First-principles data

r2SCAN+rVV10 gives RbHgGa2I8 [P-3, no. 147] a cell volume per atom of 41.4 Å³ per atom. DFT-r2SCAN predicts that MgFe4Pt5 [P4/mmm, no. 123] has a cell volume per atom of 14.2 Å³ per atom. DFT-r2SCAN predicts that Y4ZnSe2S [P2/m, no. 10] has a cell volume per atom of 23.6 Å³ per atom. r2SCAN+rVV10 gives FrMnCmSe3 [Cmcm, no. 63] a cell volume per atom of 31.8 Å³ per atom.